DFT results

Within ωB97M-V//r2SCAN+rVV10, the reaction OH* + AcOH → OAc* + H2O (surface group's replacement) on anatase TiO$_2$(001) with a terminal hydroxyl coverage of 4.7 OH/nm² (lateral cell area of 1.28 nm²) (remark: not checked against measurements; a higher saddle may lie on the way; the saddle covers only a later part of the step; the saddle covers only part of the step) is found to have an activation energy of the reverse reaction starting from the adsorbed products of 0.06 eV.

Within rev-vdW-DF2//r2SCAN+rVV10, the etch step (*Si)2SiF2 + Br2(g) → (*Si)SiBrF2 + *SiBr (Br2 breaking the Si-Si back bond; once the site has reacted with 1 F2) on F-terminated Si(111) (one F per surface Si atom) (1.15 nm² slab model) (remark: r2SCAN+rVV10 missed its lab check on barriers; a lower path may exist; an adsorbed atom starts beneath the surface; other bonds change too) is found to have a reverse barrier height of 1.40 eV.

The etch step (*O)SiF3 + HF(g) → *OH + SiF4(g) (HF breaking the last Si-O back bond, with a neighbouring group of the surface as the proton's relay; once the site has reacted with 2 HF) on amorphous SiO$_2$ terminated with free OH groups at 1.4 per nm² (surface Si with pre-reaction bonds to F of 1.56, 1.57 and 1.58 Å and to O of 1.59 Å, of which the 1.59 Å one breaks, lateral cell area 1.45 nm²) was studied in RPBE//r2SCAN+rVV10 (remark: r2SCAN+rVV10 missed its lab check on barriers; a higher saddle may lie on the way; one patch of a glass that a learned potential made; one site of one small amorphous model; the saddle covers only a later part of the step; the saddle covers only part of the step; the surface is metastable, as it has a lower form), where its reverse barrier height measured from the adsorbed product state equals 1.75 eV.

a Si dangling bond (backed by three C) near the interface of SiO2 on 4H-SiC(11-20) (0.8 Å into the 4H-SiC from interface 1, total charge 0, reaction: Si-H + H2O → Si-OH + H2) was studied in DFT-HSE06 (remark: one path at one site in one model; more than one step, with one saddle converged; the products have a lower arrangement; not checked against measurements), where its reverse reaction barrier equals 0.40 eV.